zinc sulphide in No. 216, [111] tensile deformation with full transverse and shear relaxation by DFT-r2SCAN -> true tensile stress σ at ε = 1% 1.26 GPa, true tensile stress σ at ε = 2.5% 3.10 GPa, true tensile stress σ at ε = 5% 6.05 GPa, true tensile stress σ at ε = 7.5% 8.81 GPa, true tensile stress σ at ε = 10% 11.2 GPa, true tensile stress σ at ε = 12.5% 12.7 GPa
platinum dialuminide in No. 225, fluorite structure, strained along the (100) plane normal with transverse dimensions clamped by DFT-PBEsol -> true tensile stress σ at ε = 1.2% 2.14 GPa, true tensile stress σ at ε = 3% 5.09 GPa, true tensile stress σ at ε = 6% 9.45 GPa, true tensile stress σ at ε = 9% 13.2 GPa, true tensile stress σ at ε = 12% 16.4 GPa, true tensile stress σ at ε = 15% 19.1 GPa
copper in No. 225, ordered substitutional alloy with S occupying 1/16 of the Cu sites, Cu15S, no net charge, symmetry Im-3m, stretched along [110], other stresses zero by DFT-r2SCAN -> true tensile stress σ at ε = 10% 4.07 GPa